When a free-standing (100) film of 6 cation layers cut from monoclinic (P21/c) HfO2 (with 1 × (O replaced by 2 F) on each face per 27 Å² cell) is calculated with r2SCAN+rVV10 (remark: not checked against measurements), the mean bond length of O bound to 4 cations (at the surface) is 2.20 Å and the mean Bader charge of O bound to 4 cations (at the surface) is -1.36 e.